First-principles data

## Rb2CuAuCl6 (I4/mmm)
r²SCAN+rVV10 results
E_form: -1.36 eV/atom

## CsZnBi (P2_13)
DFT-PBE results
E_form: -0.23 eV/atom